First-principles data

Crystal & Space group & System & Functional & Remark & Result \\
\hline
ordered InSe0.75S0.25 & - & substitutional P impurity at the S site (P_S) (site 2 of 2) in a sheet, 1 in 4 & r2SCAN meta-GGA & - & electron affinity (EA) 5.52 eV \\
Po2Bi2S & R-3m & - & PET-MAD-S 1.6+D3(BJ) (machine-learned potential) & without LO-TO splitting & top zone-centre optical mode 167 cm⁻¹ \\
IrV5 & Cmmm, No. 65 & - & PET-MAD-S 1.6 (machine-learned potential) & without LO-TO splitting & top zone-centre optical mode 279 cm⁻¹ \\
Ga4Au7Y3 & P-1, No. 2 & neutral missing Au atom (v_Au) (next to 6 Au, 2 Ga and 4 Y), 28-atom cell & r2SCAN+SOC & doubtful: a label or description may not fit the structure that was computed & density of electronic states g(E) within roughly 0.4 eV on either side of the Fermi level 0.426 states/eV per atom \\
stannite CZGS & - & substitutional Si impurity at the Zn site (Si_Zn), 1 in 4 & r2SCAN meta-GGA & - & lattice constant a 5.341 Å; length of lattice vector c 10.52 Å; average of the 4 shortest interatomic distances from the doping site 2.142 Å; per-atom volume change ΔV/V0 1.276 % \\
(101)-oriented PtCaBa surface & P4/nmm, No. 129 & 12.2 Å film & BEEF-vdW & - & work function 3.14 eV \\
ordered Hf2TiSi1.5Ge0.5 & Amm2, No. 38 & - & PET-OMat-S (machine-learned potential) & - & bulk modulus B 143 GPa \\
ordered Mg0.25Cd0.25Zn0.5S & I-42m, No. 121 & substitutional Al impurity at the Zn site (Al_Zn), 1 in 8 & r2SCAN meta-GGA & - & substitutional energy 1.01 eV \\